| Formula | System | Method | Remark | Result |
|---|---|---|---|---|
| the reaction Al(acac)(CH3)2* → Al(CH3)2* + acac* on Ru(10-15) | acac: acetylacetonate | harmonic transition-state theory on optB88-vdW//rev-vdW-DF2 | the same calculation in rev-vdW-DF2 missed its lab check on barriers; only an estimate, as no saddle converged; further bonds break past the saddle | 200 °C forward rate constant, log10(k/s⁻¹) 12.3; 300 °C forward rate constant, log10(k/s⁻¹) 12.7; 400 °C forward rate constant, log10(k/s⁻¹) 12.9; log10 of the backward rate constant in site⁻¹ s⁻¹ at 300 °C and unit coverages 10.0; log10 of the reaction probability per gas-surface collision at 300 °C 0.0 |
| loss of one H atom from adsorbed CH$_3$CC to the Mo(110) surface, leaving CH$_2$CC* and H* | - | harmonic transition-state theory on RPBE//rev-vdW-DF2 | - | 200 °C forward rate constant, log10(k/s⁻¹) 5.4; 300 °C forward rate constant, log10(k/s⁻¹) 6.7; 400 °C forward rate constant, log10(k/s⁻¹) 7.6; log10 of the backward rate constant in site⁻¹ s⁻¹ at 300 °C and unit coverages 8.1 |